Computed values

Task: estimate the r2SCAN result for a potassium-on-barium substitution (10-fold site) in Ba₃O₅V (space group I4/mcm) (1 in 12) (remark: doubtful).
Answer: substitution energy 1.30 eV

Q: What does LDA give for AuTaW(100) surface (space group P4/nmm) (8.2 Å film) (remark: doubtful: it includes the strain energy of another functional's geometry)?
A: The surface energy σ is 2.85 J/m^2.

Task: estimate the HSEsol+SOC result for Bi₂Ca₃Pd₄(110) surface (space group C2/m) (8.4 Å film).
Answer: work function Φ 3.59 eV

Q: What does r2SCAN give for a neutral gold vacancy in ordered Ba₀.₅Sr₀.₅Au₂ (space group P6/mmm) (24-atom cell)?
A: The mean radial displacement of the defect's first coordination shell (positive outward) is -0.097 Å and the largest displacement of a host atom is 0.100 Å.

Q: What does r2SCAN give for Sr3PbGe2Se8 (space group C2)?
A: The ΔHf is -1.26 eV atom⁻¹.

Q: What does LDA give for ordered Ba₂.₅Ca₀.₅Mg₂(101) surface (space group P4/mmm) (4.2 Å film)?
A: The work function Φ is 1.37 eV.

Q: What does BLYP give for Ni substituting for Mo (site 2 of 2) in beta-MgMoO4 (space group C2/m) (1 in 4) (remark: doubtful: it includes the strain energy of another functional's geometry)?
A: The substitution energy is 9.56 eV.

Task: estimate the SOGGA result for Ba₂CaRuSe₆ (space group C2/m).
Answer: calculated Eg 0.00 eV

Q: What does SOGGA give for Te substituting for Ir in Ba2IrO4 (space group I4/mmm) (1 in 5)?
A: The electronic density of states near the Fermi level (within about 0.4 eV) is 0.390 states/eV per atom.

Task: estimate the HSE06 result for an aluminum-on-tin substitution in Ba₃LaO₉Sn₂ (space group P3̄m1) (1 in 4).
Answer: electronic density of states near the Fermi level (within about 0.4 eV) 0.603 states/eV per atom

Task: estimate the HSE06 result for SbSc₅Se₅(100) surface (space group C2/m) (17.3 Å film) (remark: doubtful).
Answer: work function Φ 3.63 eV

Q: What does vdW-DF-cx give for C₃NbTa₂W(112̄0) surface (space group R3m) (7.7 Å film) (remark: doubtful: it includes the strain energy of another functional's geometry)?
A: The surface energy σ is 3.77 J/m^2.